At the r²SCAN+rVV10 level, BiNdNa2Te4 (P2/m, no. 10) shows an average volume per atom of 32.6 A^3/atom.